Calculated properties

Calculations on CrCoPd2 (P4/mmm) with WC yield a net magnetization of 1.22 μB/atom. Calculations on rhombohedral CaB₂TiO₆ (No. 167) with DFT-r2SCAN (remark: doubtful) yield a m_e* of 4.22 m₀.